Q: What does LAK on r²SCAN geometries give for C-doped BP (F-43m, 6.7×10²⁰ cm⁻³, 1.56% of P sites substituted) (periodic dopants in charge state q = 0, undoped lattice parameters from r2SCAN, w/o SOC) (remark: not checked against measurements)?
A: The impurity scattering potential for holes (rms matrix element times cell volume) at q = 0.60 Å⁻¹ and 0.33 eV from the valence band edge is 16 eV Å³.

Task: estimate the r²SCAN result for ZnSe (F-43m) with N on 3.12% of the Se sites (6.9×10²⁰ cm⁻³) (periodic array of neutral dopants, at the undoped r2SCAN lattice, no spin-orbit coupling) (remark: not checked against measurements).
Answer: impurity scattering potential for holes (rms matrix element times cell volume) at q = 0.55 Å⁻¹ and 0.19 eV from the valence band edge 37 eV Å³

Task: estimate the HSE06 on r²SCAN geometries result for GaSb (F-43m) with Si on 6.25% of the Sb sites (1.1×10²¹ cm⁻³) (periodic array of neutral dopants, at the undoped r2SCAN+rVV10 lattice, no spin-orbit coupling) (remark: not checked against measurements).
Answer: impurity scattering potential for holes (rms matrix element times cell volume) at q = 0.73 Å⁻¹ and 0.32 eV from the valence band edge 15 eV Å³